First-principles data

Within DFT-r2SCAN, Hf2 Mg1 Pt9 (P4/mmm, no. 123) is found to have an interband ε2 (0.5 eV) of 26, an interband ε2 (0.75 eV) of 21, an interband ε2 (1 eV) of 20, an interband ε2 (1.25 eV) of 22, an interband ε2 (1.5 eV) of 22 and an interband ε2 (2 eV) of 35. Cr2 Fe1 Ni1 (Pmmm, no. 47) was studied in DFT-r2SCAN, where its interband ε2 (3 eV) equals 20 and its interband ε2 (5 eV) equals 8.0. Within DFT-r2SCAN, Hf2 N3 Ti2 (C2/m, no. 12) is found to have an interband ε2 (3 eV) of 13 and an interband ε2 (5 eV) of 4.8. Within DFT-r2SCAN, Hf2 Si4 Ti3 (P2_1/c, no. 14) is found to have an interband ε2 (0.5 eV) of 57, an interband ε2 (0.75 eV) of 32, an interband ε2 (1 eV) of 24, an interband ε2 (1.25 eV) of 21, an interband ε2 (1.5 eV) of 21 and an interband ε2 (2 eV) of 18. Ru2 Ti3 (P4/mmm, no. 123) was studied in DFT-r2SCAN, where its interband ε2 (0.5 eV) equals 61, its interband ε2 (0.75 eV) equals 37, its interband ε2 (1 eV) equals 32, its interband ε2 (1.25 eV) equals 25, its interband ε2 (1.5 eV) equals 21 and its interband ε2 (2 eV) equals 34. Within r2SCAN+rVV10, Ta3Te2 (I4/mmm) is found to have an interband ε2 (3 eV) of 13 and an interband ε2 (5 eV) of 13. Within DFT-r2SCAN, Ir1 Mn1 Zr2 (P4/mmm, no. 123) is found to have an interband ε2 (0.5 eV) of 38, an interband ε2 (0.75 eV) of 38, an interband ε2 (1 eV) of 36, an interband ε2 (1.25 eV) of 28, an interband ε2 (1.5 eV) of 24 and an interband ε2 (2 eV) of 19. Mg3Pt4In4 (Immm) was studied in DFT-r2SCAN, where its interband ε2 (0.5 eV) equals 98, its interband ε2 (0.75 eV) equals 86, its interband ε2 (1 eV) equals 43, its interband ε2 (1.25 eV) equals 32, its interband ε2 (1.5 eV) equals 28 and its interband ε2 (2 eV) equals 15. Within DFT-r2SCAN, Ir1 La6 N1 Rh2 (R3, no. 146) is found to have an interband ε2 (3 eV) of 15 and an interband ε2 (5 eV) of 7.5. Rh2ZnAl8 (C2/m) was studied in DFT-r2SCAN, where its interband ε2 (0.5 eV) equals 47, its interband ε2 (0.75 eV) equals 46, its interband ε2 (1 eV) equals 42, its interband ε2 (1.25 eV) equals 32, its interband ε2 (1.5 eV) equals 28 and its interband ε2 (2 eV) equals 31. Within DFT-r2SCAN, Ni12 Si3 Ta1 (P4/mmm, no. 123) is found to have an interband ε2 (0.5 eV) of 25, an interband ε2 (0.75 eV) of 45, an interband ε2 (1 eV) of 54, an interband ε2 (1.25 eV) of 55, an interband ε2 (1.5 eV) of 52 and an interband ε2 (2 eV) of 32. Within DFT-r2SCAN, Ag2Au8Zn (C2/m) is found to have an interband ε2 (0.5 eV) of 92, an interband ε2 (0.75 eV) of 45, an interband ε2 (1 eV) of 17, an interband ε2 (1.25 eV) of 8.0, an interband ε2 (1.5 eV) of 4.4 and an interband ε2 (2 eV) of 2.1.